Calculated properties

When a sheet of SbInSe2Te is calculated with PBEsol (remark: doubtful), the ionization potential (IP) is 4.73 eV.